With r2SCAN+rVV10, we obtain for SiH4 adsorbed on Si(111), with one OH on each top Si atom (coverage 0.87 per nm², intact) (remark: an idealized termination) a shortest non-bonded adsorbate Si to surface O distance of 3.10 Å and a maximum adsorption-induced Si–H bond length change of 0.003 Å.
Calculations on SiH3/α-cristobalite SiO2(101), single-silanol density 4.9 nm⁻² (molecularly adsorbed at 0.61 per nm²) with r2SCAN+rVV10 yield a shortest non-bonded adsorbate Si to surface O distance of 3.48 Å and a maximum adsorption-induced Si–H bond length change of 0.002 Å.